DFT results

Y2TiLi6 [P6/mmm, #191] by PBEsol => formation enthalpy 0.31 eV atom⁻¹
YSc3In2N6 [Amm2, #38] by PBEsol => formation enthalpy -1.25 eV atom⁻¹
Si3NbC2N2 [R3m, #160] by HSE06 (remark: doubtful: it includes the strain energy of another functional's geometry) => formation enthalpy -0.06 eV atom⁻¹
C4H10F4GeS2 [P21/c] by LDA => formation enthalpy -0.87 eV atom⁻¹
Rb3ClBr2 [P-3m1, #164] by HSE06 => formation enthalpy -1.98 eV atom⁻¹
Fe14CoIn [Cmmm] by PET-OMat-S (machine-learned potential) => formation enthalpy 0.07 eV atom⁻¹
HgPb2SnTe4 [P2/m, #10] by MACE-MPA-0 (machine-learned potential) => formation enthalpy -0.29 eV atom⁻¹
WMoSSe3 [C2/m, #12] by rev-vdW-DF2 => formation enthalpy -0.71 eV atom⁻¹
C20H12Br2N4O4 [Cc, #9] by PBEsol+D3 (remark: doubtful: it includes the strain energy of another functional's geometry) => formation enthalpy -0.10 eV atom⁻¹
BaPbNCl [Pmm2, #25] by LDA (remark: doubtful: it includes the strain energy of another functional's geometry) => formation enthalpy -0.72 eV atom⁻¹
ScHf2TaC4 [P2/m, #10] by HSE06 (remark: doubtful: it includes the strain energy of another functional's geometry) => formation enthalpy -0.94 eV atom⁻¹
Ta2WTe3S3 [Cm, #8] by PET-MAD-S 1.6 (machine-learned potential) (remark: doubtful: it includes the strain energy of another functional's geometry) => formation enthalpy -0.67 eV atom⁻¹
CoNiIn6 [P4/mmm] by PBEsol => formation enthalpy 0.05 eV atom⁻¹
Sc2V2SiGe [I4mm, #107] by r2SCAN => formation enthalpy -0.65 eV atom⁻¹
NaAg3SnTe4 [P-43m, #215] by PBEsol => formation enthalpy -0.06 eV atom⁻¹
Pb3Cu2O5 [Immm, #71] by PBEsol => formation enthalpy -0.84 eV atom⁻¹